GGA-PBEsol predicts that CdMg3S3Te (P3m1) has a mean atomic volume of 25 Å³/atom.